DFT results

[optB88-vdW//rev-vdW-DF2] reaction TaNBr* → TaN* + Br* on N-terminated ε-TaN(10-11) (remark: this method puts whole depositions too far uphill): surface reaction energy ΔE, each adsorbate in its own cell = -0.01 eV
[PBE0-D3(BJ)//ωB97X-D3(BJ)] gaseous In(allyl)3, name: tris(allyl)indium (remark: not checked against measurements): vertical IE = 7.49 eV, adiabatic ionization potential = 6.89 eV, vertical first electron affinity = 0.23 eV, EA_ad = 1.06 eV, vertical detachment energy of the anion = 1.54 eV
[r2SCAN+rVV10 + harmonic transition-state theory on rescaled rev-vdW-DF2 geometries and vibrations] O diffusion from a deeper to a shallower site at Ni/Si-terminated NiSi(111), axes b < a < c, the most weakly bound atom of an adsorbed layer of 5.2 O atoms/nm² (4 per cell), with the others left on the surface, from its most stable site up to 2.15 Å deep to that on the surface (remark: not checked against measurements; the layer reconstructs the surface, and other reconstructions may be lower; rough, as the saddle is mainly a motion of other atoms; the saddle leads to a state with a displaced host atom): log₁₀(k/s⁻¹) at 200 °C = 4.4, log₁₀(k/s⁻¹) at 300 °C = 6.0, log₁₀(k/s⁻¹) at 400 °C = 7.1
[r²SCAN] non-crystalline InGaZnO4, O atom (bonded to 2 In, 1 Ga and 1 Zn; 2.88 Å from the defect) at an O vacancy (charge 0; the missing O was bonded to 3 In and 1 Ga; nearest metals Ga at 1.8 Å, In at 2.0 Å, In at 2.3 Å, In at 2.6 Å and Ga at 3.6 Å) (remark: not checked against measurements; a learned potential made the glass; it may ionize in a larger cell; with the core hole its sign may differ): initial-state O 1s core-level binding energy shift relative to the O average in the defect-free film = -0.41 eV, initial-state oxygen 1s core-electron binding energy minus that of the same atom without the defect = 0.07 eV
[ωB97M-V//r2SCAN+rVV10] amorphous HfO2 with 6.7 OH per nm², reaction SiPh(OMe)3 → SiPh(OMe)2* + OMe* (SiPh(OMe)3 = trimethoxy(phenyl)silane), 1.19 nm² cell (remark: not checked against measurements; one patch of a glass that a learned potential made; other bonds change too): reaction energy from the separated reactants to the adsorbed products = -1.66 eV
[DD-PBE0] interstitial O2 molecule in amorphous In-Ga-Zn oxide (In:Ga:Zn = 3:1:1), site by a void, relaxed structure for q = 0: triplet O2, zero metal coordination on each O (remark: a learned potential made the glass; not checked against measurements, and a related check on crystals missed; one site in one model; includes a lasting rearrangement of the glass): Ec − ε(0/2-) = 0.45 eV, Ec − ε(0/1-) = 0.62 eV, Ec − ε(1-/2-) = 0.28 eV
[r²SCAN] O vacancy with added NH near the a-HfO2/a-In3GaZn2O8 interface, in the amorphous In3GaZn2O8, 0.5 Å away from interface 1 (remark: one site in one model; the glass itself may hold the carrier; the passivant doesn't stay bonded at the defect; includes a wider rearrangement of the stack; the same calculation in HSE06 missed its lab check): defect level (+4/0) above EV of a-In3GaZn2O8 = 0.13 eV
[DD-RSH-CAM] zinc-blende indium monoarsenide (space group F-43m, No. 216), manganese substitutional on indium (Mn_{In}) (remark: this method missed its lab check): most positive thermodynamically stable charge state = 0.00 e, lower limit of the stable charge states = -1 e
[r²SCAN] amorphous In-Ga-Zn oxide (In:Ga:Zn = 3:1:2), In atom (bonded to 5 O and 1 H; to 5 O without the defect; 1.92 Å from the defect) at interstitial H (charge -1; as H on metal; nearest metals Zn at 1.7 Å, In at 1.9 Å, Ga at 2.4 Å, Zn at 3.2 Å and In at 3.3 Å) (remark: such values missed their lab check, which had only other elements; a learned potential made the glass; usually not the lowest form at this charge): ¹¹⁵In quadrupolar coupling constant C_Q = 122 MHz, asymmetry parameter of the nuclear quadrupole interaction = 0.73
[HSE06 on r2SCAN+rVV10 geometries] 5-layer stack of BN in Ab Bc Ca Ac Ba stacking, stacking written from the bottom layer up, anion sites capitalized (remark: not checked against measurements): VBM at K relative to the vacuum level above = -6.506 eV, layer-projected weight of the valence band maximum (VBM) on layer 1 from the bottom = 100 %, layer-projected weight of the valence band maximum (VBM) on layer 2 from the bottom = 0.00 %, layer-projected weight of the valence band maximum (VBM) on layer 3 from the bottom = 0.00 %, layer-projected weight of the valence band maximum (VBM) on layer 4 from the bottom = 0.00 %, layer-projected weight of the valence band maximum (VBM) on layer 5 from the bottom = 0.00 %
[LDA] Pca2₁ ZrO2 with 3.12% Sr on cation sites, compensated by vacancies on 1.56% of O sites, one Zr31SrO63 quasi-random supercell as a single-domain (001) film, equibiaxial strain of +3%, Voigt axes set with 1 on the long axis and 3 on the polarization vector counted from the fluorite structure (remark: not checked against measurements): clamped-film piezoelectric coefficient d33,f along the film normal = -8.32 pm/V
[r²SCAN] beta-trisilicon tetranitride, rhodium in an interstitial position (Rh_{i}), overall spin moment 1 μB when the defect charge is -2, 0 μB when it is -3 (remark: one charge is never the lowest (negative U); the same atoms are lower as another defect): mass-weighted lattice relaxation ΔQ between the -2 and -3 charge states = 1.92 amu^½ Å, peak atomic displacement for the -2/-3 charge-state pair = 0.25 Å